Calculated properties

| formula | space group | case | functional | remark | theoretical electronic band gap [eV] |
|---|---|---|---|---|---|
| Hf<sub>2</sub>Si<sub>3</sub>C<sub>5</sub> | I-4m2, tetragonal | - | HSE | doubtful | 0.43 |
| ordered Mg<sub>0.4</sub>Cd<sub>0.6</sub>S<sub>0.6</sub>Te<sub>0.4</sub> | R3m, rhombohedral | - | HSE | - | 1.02 |
| VWN2 | P-62m | - | SCAN+rVV10 | - | 0.00 |
| Li<sub>3</sub>Ga | Fm-3m, cubic | - | HSE | - | 0.00 |
| ordered Cs<sub>0.5</sub>Rb<sub>0.5</sub>CaAs | P4mm, tetragonal | - | HSE | - | 1.98 |
| Ca<sub>3</sub>CdO<sub>4</sub> | Pmmm, orthorhombic | - | vdW-DF2 | - | 1.98 |
| IrCuGaAl | Cmme | - | HSE | - | 0.00 |
| CsAgMgTe2 | I-4m2 | +1.5% uniaxial strain along [100] | HSE | - | 2.43 |